LAK on r2SCAN geometries predicts that an H atom (neighbours Ga at 1.64 Å (which has 3 O), In at 2.11 Å (4 O); nearest O at 2.66 and 2.85 Å) at an O vacancy holding two H (charge +2; as one H on metal and a hydroxyl; the missing O was bonded to 1 In, 1 Ga and 1 Zn; nearest metals Ga at 1.8 Å, In at 2.1 Å, Zn at 2.6 Å, Ga at 3.1 Å and Zn at 3.8 Å) in amorphous InGaZnO4 of low density (4.75 g/cm³) (remark: such values missed their lab check, which had only other elements; a learned potential made the glass) has a NQCC C_Q for ²H of 0.070 MHz and an EFG asymmetry parameter η of 0.14.